DFT results

Calculations on ScCoSb in F-43m with r²SCAN yield a largest local moment of 0.92 μB, a spontaneous magnetization of 0.00 T, an abs(P(EF)) of 0.00 % and an energy of the lowest non-ferromagnetic order relative to the ferromagnetic state of -9 meV per magnetic atom.
Calculations on ordered LiGa₀.₂₅Al₀.₇₅O₂ in P1 with r²SCAN yield a calculated minimum direct energy gap of 5.42 eV.
Calculations on Sr₂LaIr₈Ge₆Si₂Bi in P4/mmm with r²SCAN yield a formation energy per atom of -0.6 eV/atom.
With r²SCAN+U+rVV10, we obtain for CuMg₂O₃ in P4/nmm a D_calc of 4.76 g/cm³ and a signed distance to the hull of all other phases (positive above) of 63 meV atom⁻¹.
With r²SCAN, we obtain for In₃₁MoO₃₂ in P4mm a volume of 18 Å3/atom.
With r²SCAN+rVV10, we obtain for olivine-type Mg₂SnSe₄ a net magnetic moment μ of 0.0 μ_B/atom.
Calculations on Hf₄WC₅ in P6₃/mmc with r²SCAN yield a D_calc of 13.32 g/cm³, a signed distance to the hull of all other phases (positive above) of 18 meV atom⁻¹, a cohesive energy of 8.03 eV/atom and a DOS(EF) of 0.08 per eV per atom.
With r²SCAN, we obtain for Sr₃GeN₃ in R-3 a formation energy per atom of -0.8 eV/atom.